{"formula": "BaAg₂O₂", "sg": "I4₁/amd, tetragonal", "xc": "HSE06+D3", "calculated bandgap [eV]": 3.12}